Calculated properties

DFT-LDA gives the (100) surface of PbSbO$_{2}$I (Cmcm, no. 63) (5.7 Å film) an ionization potential of 6.43 eV. MACE-MPA-0 (machine-learned potential) predicts that Pb8Sn4S9BrSe2 (Cm) (close pair) (remark: doubtful: it includes the strain energy of another functional's geometry) has an interaction energy of the pair (negative for attraction) of 0.004 eV. SevenNet-l3i5 (machine-learned potential) predicts that a neutral vacancy on the Fe sublattice (V$_{Fe}$) in MnFeCo$_{2}$Ni$_{4}$ (P4mm, no. 99) (32-atom cell, from the pure elements) has a defect formation energy of 1.36 eV. HSE06 hybrid DFT gives BaSr2CaTe4 (P2/m) a computed widest gap near the Fermi level of 2.378 eV and a computed gap between filled and empty levels of 2.378 eV. DFT (PBEsol) gives a neutral S vacancy (site 2 of 2) in CsScS2 (R3m) (28-atom cell, from the pure elements) a defect formation energy of 4.14 eV. SCAN+rVV10 predicts that SnPtSe$_{4}$ (P$\bar{3}$m1, no. 164) has a density of states within about 0.4 eV of the Fermi level of 0.159 states/eV per atom. r²SCAN+D3(BJ) predicts that a 2D slab of TaW$_{2}$S$_{3}$Se$_{3}$ (Cm, no. 8) (1 layer) has a density of states within about 0.2 eV of the Fermi level of 0.319 states/eV per atom. r2SCAN meta-GGA predicts that the (001) surface of NiSbS (nickel antimony sulfide) (P2$_{1}$3, no. 198) (8.8 Å film) has a surface energy of 0.50 J/m². DFT (PBEsol) predicts that AlSn4 (Ccce) has a volume of 25.5 Å³ per atom. PET-MAD-S 1.6 (machine-learned potential) gives neutral C in an interstitial position (C$_{i}$) in NiAu$_{3}$ (P4/mmm, no. 123) (32-atom cell, Au-rich) a defect formation energy of 1.02 eV. HSEsol gives Ag$_{5}$Al$_{7}$ (Pm, no. 6) a density of states within about 0.4 eV of the Fermi level of 0.272 states/eV per atom. BEEF-vdW gives Pt-site Ru (Ru$_{Pt}$) (11-fold site) in Pt$_{2}$Ge (P31m, no. 157) (1 in 18) a density of states within about 0.4 eV of the Fermi level of 0.334 states/eV per atom. r2SCAN meta-GGA gives MgAg$_{2}$I$_{4}$ (I$\bar{4}$2m, no. 121) a hole mass (harmonic mean over directions) of 0.715 m_e, a shear modulus (Hill average) of 5.15 GPa, a Young's modulus (Hill average) of 13.75 GPa, an elastic constant C11 of 17.79 GPa, an elastic constant C12 of 10.32 GPa and an elastic constant C13 of 12.63 GPa. DFT (PBEsol) gives MgHfIr$_{2}$ (Fm$\bar{3}$m, no. 225) a density of states within about 0.2 eV of the Fermi level of 0.094 states/eV per atom. HSE06 hybrid DFT predicts that P-site N (N$_{P}$) (next to 1 Ga and 3 In) in In$_{4}$GaP$_{2}$As$_{3}$ (P1, no. 1) (1 in 6) has a computed widest gap near the Fermi level of 0.349 eV and a computed gap between filled and empty levels of 0.349 eV. r2SCAN meta-GGA predicts that the (001) surface of Ta$_{5}$Ru$_{6}$Pt (Immm, no. 71) (19.0 Å film) has a surface energy of 2.87 J/m².